First-principles data

crystal, theory, remark, result
MnRh on amorphous Al2O3, r²SCAN with HSE06 band edges, a learned potential made the glass; doubtful, p-type SBH 3.83 eV
In2Se3-oct on GeS, r²SCAN+rVV10 with HSE06 band edges, "unreliable, as it has next to no gap", CBM of In2Se3-oct relative to GeS -2.02 eV
Pnma PdGe(101) on Im-3m V(111), r²SCAN+rVV10, -, interfacial work of separation 4.29 J/m2; shortest film–substrate distance 2.49 Å; work function difference (PdGe minus V) 0.987 eV
Fm-3m platinum(111) on a Fm-3m rhodium(111) substrate, r²SCAN+rVV10, -, interfacial work of separation 4.50 J/m2; shortest film–substrate distance 2.73 Å; work function difference (Pt minus Rh) 0.554 eV
palladium(111) in contact with tin dioxide (101), r²SCAN+rVV10, -, interfacial distance 1.85 Å
In0.9375Al0.0625As0.9375Sb0.0625/In0.5625Al0.3125Ga0.125As0.875Sb0.125 (substrate: GaSb(001)), HSE06 + spin-orbit coupling, -, CBM of In0.5625Al0.3125Ga0.125As0.875Sb0.125 relative to In0.9375Al0.0625As0.9375Sb0.0625 0.320 eV; VBM of In0.9375Al0.0625As0.9375Sb0.0625 relative to In0.5625Al0.3125Ga0.125As0.875Sb0.125 -0.00230 eV; calculated bandgap of In0.9375Al0.0625As0.9375Sb0.0625 0.298 eV; calculated bandgap of In0.5625Al0.3125Ga0.125As0.875Sb0.125 0.616 eV
R-3m BaSiF6(11-20) on Fm-3m CaO(100), r²SCAN+rVV10, -, interfacial work of separation 0.527 J/m2; shortest film–substrate distance 2.37 Å; interface dipole 0.825 eV
P63/mmc molybdenum diselenide (0001) on a P-3m1 CaMg2Sb2(10-11) substrate, r²SCAN+rVV10, -, interfacial work of separation 0.352 J/m2; shortest film–substrate distance 2.81 Å; interface dipole 0.281 eV
Hf3Mg electrode on a-HfO2, r²SCAN with HSE06 band edges, a learned potential made the glass; doubtful, p-type SBH 4.48 eV
P21/c tantalum oxynitride (11-1) with a P2/c magnesium tungstate (11-1) overlayer, r²SCAN+rVV10 with HSE06 band edges, -, VBM of MgWO4 relative to TaON -1.89 eV; CBM of MgWO4 relative to TaON -0.150 eV
P21/c Pd7Se2(100) on a Fdd2 platinum tetrafluoride (010) substrate, r²SCAN+rVV10, this method failed a lab check: work of separation, interfacial work of separation 1.48 J/m2
MoSe2 on MgAl2Se4, r²SCAN+rVV10 with HSE06 band edges, this method failed a lab check: barrier for holes, VBM of MgAl2Se4 relative to MoSe2 0.213 eV
Pmn21 Cu2ZnSiS4(010) on P-3m1 PtS2(0001), r²SCAN+rVV10, -, interfacial work of separation 0.501 J/m2; shortest film–substrate distance 2.26 Å; interface dipole -0.0361 eV
P-3m1 ThCu2P2(0001) with a Pnma LaAsTe(100) overlayer, r²SCAN+rVV10 with HSE06 band edges, -, VBM of LaAsTe relative to ThCu2P2 0.374 eV; CBM of LaAsTe relative to ThCu2P2 0.480 eV
"Pca21 zirconia(100) on a Pbca hafnium oxide (001) substrate, coincidence cell 3", r²SCAN+rVV10, -, interfacial work of separation 3.91 J/m2; shortest film–substrate distance 2.07 Å; interface dipole -0.548 eV
Fm-3m potassium hexachlorostannate (110) on a P42/mnm tin dioxide (110) substrate, r²SCAN+rVV10, -, interfacial work of separation 0.457 J/m2; shortest film–substrate distance 2.64 Å; interface dipole -1.09 eV